Computed values

Within r²SCAN+rVV10, the reaction Zn-O + H2 → Zn-H + H-O of one molecule with one Zn-O bond in a-Zn2SiO4 (at one 3.36 Å bond picked for a low transition state, with the attacked Zn bonded to 3 O, and the leaving O to 1 Si and 2 Zn at angles of 65°, 113° and 139° to the bond, with the molecule beside it, before it reacts) (remark: a learned potential made the glass; other bonds change too) is found to have a Zn–O distance for the scissile bond (attacked to departing atom) of 3.29 Å, an internuclear distance r between the target zinc and the molecule's hydrogen atom that attacks it of 2.18 Å, an attacking hydrogen–transferred hydrogen separation of 0.76 Å and a d(O_leaving–H_transferred) of 2.21 Å.